Calculations on SiMe3Cl adsorbed on Ru(0001), with a quarter layer of O in hcp hollows (2×2) (coverage 0.99 per nm², intact) with r2SCAN+rVV10 (remark: at best metastable, as a reacted form is lower in r2SCAN+rVV10) yield a min. d(Cl–Ru), adsorbate Cl to surface Ru of 2.54 Å and a largest change in Si–Cl bond distance upon adsorption of 0.067 Å.